{"formula": "Ca2PtAu", "sg": "P21/m, monoclinic", "xc": "DFT (PBEsol)", "remark": "without LO-TO splitting", "highest Γ-point phonon frequency [cm-1]": 213}